Calculated properties

r²SCAN gives Nb$_{4}$VSi$_{3}$ (I4/mcm) a calculated electronic band gap of 0.00 eV.
As measured, GaN (P63mc) has a band gap of 3.45 eV (298 K, direct). r²SCAN predicts that alpha-gallium nitride has a calculated electronic band gap of 2.31 eV.
Experiment gives BaTiO3 (Pm-3m) a band gap of 3.41 eV (thermal gap from high-temperature equilibrium conductivity (above 600 C), conductivity minimum vs PO2). HSE06 gives cubic BaTiO3 (Pm-3m) a calculated electronic band gap of 3.24 eV.
HSE06 gives Ca$_{2}$TmInSe$_{5}$ (Cmc2$_{1}$) (remark: 4f levels left out) a calculated electronic band gap of 2.25 eV.